Simulation summary

According to DFT (PBE), the (010) surface of Ta2WMoSi8 (space group Cmm2) (4.0 Å film) has a work function of 4.45 eV.
According to rev-vdW-DF2, a thin film exposing the (100) face of gallium antimonide (thickness ~11 Å, P replacing the outermost Sb atoms) has a work function of 4.71 eV.
At the LAK level, Hf1 Si1 Te4(110) surface (space group #36) (film 3.8 angstroms in thickness) (remark: doubtful: it includes the strain energy of another functional's geometry) shows a surface energy of 0.27 J/m².
At the WC level, CoPd2Ni (space group Pmm2) shows a density of states within about 0.2 eV of the Fermi level of 1.042 states/eV per atom, a mean Fermi velocity of 2.984 10⁵ m/s, a spin polarisation near the Fermi level of -73.63 % and a largest spin moment on one atom of 1.953 μB.
At the PET-OMAD-S (machine-learned potential) level, mitrofanovite Pt$_3$Te$_4$(10-11) surface (film 10.3 angstroms in thickness) shows a surface energy of 0.90 J/m².
At the DFT (PBEsol) level, strontium hafnate(100) surface (space group #62) (film 8.6 angstroms in thickness) shows a surface energy of 1.40 J/m².
According to DFT (PBEsol), CaPbZrTiO6 (space group Pm) has a highest zone-centre vibration of the computed cell of 755.9 cm⁻¹ and a hole mass (harmonic mean over directions) of 2.331 m_e.
In the lab, Ag (Fm-3m) shows a mean surface energy of 1.14 J/m² (crystal-vapour). At the DFT (PBE) level, 4H hexagonal silver(0001) surface (film 7.3 angstroms in thickness) shows a surface energy of 0.72 J/m².
According to optB88-vdW, Al1 Au1 La1 Mg1(110) surface (space group #216) (film 10.2 angstroms in thickness) has a density of states within about 0.2 eV of the Fermi level of 0.719 states/eV per atom.
At the DFT-LDA level, Al2 As1 In2 N3(010) surface (space group #8) (film 7.0 angstroms in thickness) shows an ionization energy of 5.39 eV.
Experiment gives bulk AlN (wurtzite, P63mc) a band gap of 6.1 eV (0 K). At the HSE06@PBE level, aluminum nitride(11-20) surface (film 9.4 angstroms in thickness) shows a calculated band gap of 4.23 eV.
According to DFT (PBEsol), bcc indium(001) surface (film 9.3 angstroms in thickness) (remark: doubtful) has a density of states within about 0.2 eV of the Fermi level of 0.471 states/eV per atom.